Sb2AsPO10 (C2) by LDA (remark: doubtful: it includes the strain energy of another functional's geometry) => ΔH_mix relative to SbPO5 (C2/c) and SbAsO5 (C2/c) 7.505 meV/atom